Computed values

formula	symmetry	case	theory	volume that one added Ar atom takes up [Å³]	change of the cell's net moment with one Ar atom added [μB]
ZrTiN2	R-3m	interstitial Ar	r2SCAN	30.3	0.00
WRh5	Cmmm	interstitial Ar	r2SCAN	29.4	0.00